With r²SCAN, we obtain for NiRh2F9 (P321, No. 150) a bulk modulus of 43 GPa. Calculations on Fe3Sn (P63/mmc, No. 194) with GGA-PBEsol yield a bulk modulus of 145 GPa. Calculations on Sc2(SeO3)3 (P63/m) with r2SCAN+rVV10 yield a bulk modulus of 26 GPa. Calculations on MgHf4N5 (I4/m, No. 87) with r²SCAN yield a bulk modulus of 258 GPa. Calculations on PbMnTeO6 (P312, No. 149) with r2SCAN+U yield a bulk modulus of 111 GPa. Calculations on CsAgSn3 (I4mm, No. 107) with r2SCAN+rVV10 yield a bulk modulus of 40 GPa. Calculations on LuCu2O4 (I41/a, No. 88) with r²SCAN yield a bulk modulus of 183 GPa. With r²SCAN, we obtain for Na2W3O9 (P-3m1) a bulk modulus of 241 GPa. With r²SCAN, we obtain for Y3Ru2Hg (P4/mmm, No. 123) a bulk modulus of 94 GPa. Calculations on Gd3CuO6 (Cmc21, No. 36) with r²SCAN yield a bulk modulus of 135 GPa. With r2SCAN+rVV10, we obtain for Hg2BeTe3 (Cmc21, No. 36) a bulk modulus of 48 GPa. With r²SCAN, we obtain for CaNi4Ga2 (I4/mcm, No. 140) a bulk modulus of 130 GPa. Calculations on Ni5Rh6 (P-1, No. 2) with r2SCAN+rVV10 yield a bulk modulus of 235 GPa. Calculations on Ba2As2O7 (P-1, No. 2) with r²SCAN yield a bulk modulus of 45 GPa. With r²SCAN, we obtain for TbSe2 (P4/nmm, No. 129) a bulk modulus of 83 GPa. With r²SCAN, we obtain for Zr4PtCu (I422, No. 97) a bulk modulus of 131 GPa. With r²SCAN, we obtain for Li5Hg6Ga (Cmmm, No. 65) a bulk modulus of 39 GPa. With r²SCAN, we obtain for TiVC (I-42d, No. 122) a bulk modulus of 219 GPa. With r²SCAN, we obtain for Mg2TiIr3 (P-3m1, No. 164) a bulk modulus of 194 GPa. With r2SCAN+U+rVV10, we obtain for MnSn2I6 (C2/m, No. 12) a bulk modulus of 20 GPa. With r2SCAN+rVV10, we obtain for Gd(SH)S (R-3m, No. 166) a bulk modulus of 34 GPa. Calculations on Zn8TeSe7 (F-43m, No. 216) with r²SCAN yield a bulk modulus of 63 GPa. With r2SCAN+rVV10, we obtain for Sc12Ni6Te (Im-3, No. 204) a bulk modulus of 79 GPa. Calculations on CdGeN2 (Pmc21, No. 26) with r²SCAN yield a bulk modulus of 160 GPa.